Computed values

Crystal, Symmetry, System, Method, Remark, Result
ordered Sn0.75Ge0.25O2, Immm, "neutral vacant tin site (site 2 of 2), 24-atom supercell, referenced to the pure elements", PBEsol, -, ΔEf 11.70 eV
ordered CdSe0.2Te0.8, R3m, -, PBE, -, harmonic average of the effective mass of holes over crystal directions 0.123 m_e
PbSnSeTe, R3m, "(11-20) face, 8.9 Å thin film", PBE, -, mean nearest-neighbour (NN) spacing 2.867 angstrom; slab thickness between the outermost nuclei 6.920 angstrom; closest atom–atom distance 2.775 angstrom
PtInGa, F-43m, "(110) face, 8.7 Å thin film", PBEsol, -, γ_surf 0.99 J/m²
Nb2W2Mo, C2/m, "(100) surface, 6.5 Å film", PBEsol, -, electronic DOS in a window of about ±0.2 eV centered on the Fermi energy 0.994 states/eV per atom
ordered In0.125Ga0.875Se, Pm, -, LDA, doubtful: it includes the strain energy of another functional's geometry, formation energy -0.55 eV atom⁻¹
anatase HfO2, I41/amd, "(001) face, 5.2 Å thin film", PBE, doubtful: it includes the strain energy of another functional's geometry, γ_surf 1.20 J/m²
KCd13, Fm-3c, "indium replacing cadmium (12-fold site), 1-in-26 replacement", RPBE, "doubtful: the k-mesh, or the interpolation on it, may be too coarse", electronic DOS in a window of about ±0.4 eV centered on the Fermi energy 0.216 states/eV per atom
monoclinic WP2, -, -, r2SCAN, -, electronic DOS in a window of about ±0.4 eV centered on the Fermi energy 0.295 states/eV per atom
ZrWTe8, P422, "(100) face, 6.6 Å thin film", PBE, -, γ_surf 0.13 J/m²
NiSn, Pnma, "(010) face, 9.5 Å thin film", PBEsol, -, mean nearest-neighbour (NN) spacing 2.524 angstrom; slab thickness between the outermost nuclei 7.750 angstrom; closest atom–atom distance 2.498 angstrom
GaIn2P2As, Cm, -, LAK, -, theoretical band gap Eg 1.34 eV